trigonal Br2Hg (P-3m1, #164), 2D form, 3-layer slab
functional: r2SCAN+rVV10
E_vac − E_VBM: 7.28 eV

hexagonal SnTi2 (P6_3/mmc, #194), (10-10) facet, film 8.1 angstroms in thickness
functional: DFT-r2SCAN
remark: doubtful
DOS near EF (about ±0.2 eV): 1.080 states/eV per atom

tetragonal FePt5Zn4 (P4/mmm, #123), (110) facet, film 7.9 angstroms in thickness
functional: DFT-r2SCAN
⟨dNN⟩: 2.609 Å
film thickness t from the outermost nuclear positions: 6.297 Å
minimum nearest-neighbour distance: 2.571 Å

CoSn, slab cut parallel to the (10-10) plane, around 10 angstroms thick, outermost tin swapped out for silicon
functional: DFT-HSE06
net spin moment: 0.55 μB/atom

trigonal Ag2Cu (P-3m1, #164), neutral silver antisite on the copper site (AgCu) (12-fold site), 36 atoms per supercell
functional: SOGGA
DOS near EF (about ±0.4 eV): 0.283 states/eV per atom

Na4TlI5 (Immm), (010) surface, 13.2 Å film
functional: WC
E_vac − E_VBM: 5.44 eV

CoPt4 (I4/mmm), neutral Pt vacancy (next to 12 Pt), 25-atom cell, Co-rich
functional: DFT-PBEsol
formation energy: 0.98 eV

V5O12 (P1), neutral O vacancy (site 8 of 12), 34-atom cell, O-rich
functional: DFT-PBEsol
formation energy: 2.98 eV

monoclinic ordered Rb1.5K0.5ZnGe (Pm, #6), neutral vacant germanium site (VGe) (site 2 of 2), 32 atoms per supercell
functional: DD-r2SCANH
remark: doubtful
theoretical largest energy gap near the Fermi level: 0.685 eV
theoretical electronic gap between occupied and empty levels: 0.685 eV

Mn2FePtNi2 (P4mm), (110) surface, 5.8 Å film
functional: DFT-PBEsol
remark: doubtful
spin polarization P close to the Fermi level: -21.78 %

Zr6NiSi5 (C2/m), close pair
functional: DFT-PBEsol
DOS near EF (about ±0.4 eV): 0.591 states/eV per atom

rhombohedral Cd2HfO6Sn (R3, #146)
functional: DFT-r2SCAN
lattice constant a: 5.535 Å
cell parameter along the c axis: 14.21 Å

SrRu2O6 (P63/mcm)
functional: DFT-r2SCAN
B0: 104 GPa

orthorhombic AuCsTe (Pmma, #51), (001) facet, film 21.8 angstroms in thickness
functional: PBEsol+D3(BJ)
remark: doubtful: it includes the strain energy of another functional's geometry
specific surface energy: 0.28 J m⁻²

monoclinic Se5Y6Zn (C2/m, #12), (010) facet, film 6.1 angstroms in thickness
functional: vdW-DF2
work function φ: 3.36 eV

tetragonal Ge3LaNi (I4mm, #107), (100) facet, film 6.6 angstroms in thickness
functional: HISS
work function φ: 3.97 eV

trigonal Rh3Y2Zr (P-3m1, #164), (10-10) facet, film 4.1 angstroms in thickness
functional: MS-B86bl
remark: doubtful: it includes the strain energy of another functional's geometry
specific surface energy: 1.46 J m⁻²

trigonal Ba3OS2 (P-3m1, #164), neutral vacant oxygen site (VO), 24 atoms per supercell
functional: DFT-r2SCAN
remark: doubtful: the moment doesn't fit the electron count, so bands are partly filled on this k-mesh
net magnetic moment of the simulation cell (spin only): 1.012 μB
largest on-site spin moment: 0.019 μB

hexagonal Cl3Pu (P6_3/m, #176), (0001) facet, film 8.3 angstroms in thickness
functional: LDA+U
largest on-site spin moment: 4.721 μB

monoclinic Ge5Si4Sn3 (Cm, #8), neutral vacant germanium site (VGe) (site 3 of 5), 36-site supercell, all Δμ = 0 relative to the elemental phases
functional: PBEsol+SOC
remark: doubtful: it includes the strain energy of another functional's geometry
formation energy: 1.51 eV

rhombohedral Br6In2KSc (R3, #146), neutral vacant bromine site (VBr) (site 1 of 2), 30 atoms per supercell
functional: DFT (LDA)
remark: doubtful: the moment doesn't fit the electron count, so bands are partly filled on this k-mesh
net magnetic moment of the simulation cell (spin only): 0.580 μB
largest on-site spin moment: 0.098 μB

trigonal SiTe (P-3m1, #164), 2D form, 2-layer slab
functional: rVV10
DOS near EF (about ±0.2 eV): 0.172 states/eV per atom

orthorhombic Bi2LaSb2 (Cmcm, #63)
functional: DFT-PBEsol
remark: without LO-TO splitting
highest-frequency Γ mode without LO–TO splitting: 141 1/cm

orthorhombic ordered Pb4MgTe2.5S0.5Se2 (Amm2, #38)
functional: PET-OMat-S (machine-learned potential)
average volume per atom: 31.4 Å³ per atom

Cu2CdSnTe4 (I-42m), S substituting for Te, 25% S
functional: rMS-RPBEl
theoretical largest energy gap near the Fermi level: 0.339 eV
theoretical electronic gap between occupied and empty levels: 0.094 eV

orthorhombic C4Nb3V3 (Amm2, #38)
functional: DFT-HSE06
theoretical bandgap energy: 0.00 eV

tetragonal CoCu2Pt (P4mm, #99), (110) facet, film 5.6 angstroms in thickness
functional: DFT-r2SCAN
net spin moment: 0.58 μB/atom

WRhPt14 (P4/mmm), neutral W-on-Pt antisite (site 4 of 5), 32-atom cell
functional: DFT-r2SCAN
mean outward NN displacement Δr around the defect: -0.032 Å
maximum host-atom displacement: 0.097 Å

rhombohedral InScSe2 (R-3m, #166), (11-20) facet, film 5.8 angstroms in thickness
functional: DFT-PBEsol
theoretical bandgap energy: 0.21 eV

trigonal As3Ga2In4N3 (P3m1, #156), cadmium-for-indium substitution (CdIn) (site 4 of 4), site fraction 1/16
functional: DFT (LDA)
DOS near EF (about ±0.4 eV): 0.153 states/eV per atom

tetragonal Al5NbTi2 (I4/mmm, #139)
functional: PET-OMat-S (machine-learned potential)
lowest Γ-point phonon frequency excluding acoustic modes (imaginary reported as negative): 153.5 1/cm

monoclinic S4Sn3Te4Ti (C2/m, #12), chlorine-for-sulfur substitution (ClS), site fraction 1/12
functional: BEEF-vdW
remark: doubtful: it includes the strain energy of another functional's geometry
ΔE_sub: -0.97 eV